vdW-DF-cx predicts that PtRu (#123) (remark: without LO-TO splitting) has an ω_max(Γ) of 212 cm⁻¹. PBEsol gives O8Ru3W (#71) (remark: without LO-TO splitting) an ω_max(Γ) of 776 cm⁻¹.